Compound & System & Functional & Remark & log10 of the forward rate constant from the adsorbed state (s⁻¹) at 250 °C \\
\hline
amorphous HfO2 with 6.7 OH per nm², carrying the product of Ru(tmm)(CO)3 → Ru(tmm)(CO)2* + CO & reaction Ru(tmm)(CO)2* + H2 → RuH(CO)2(tmm·H)* (and then RuC6H8O2 leaves to the gas), 1.19 nm² cell, gas at 10 Pa & transition-state theory on optB88-vdW//r2SCAN+rVV10 & not checked against measurements; one patch of a glass that a learned potential made & 5.2 \\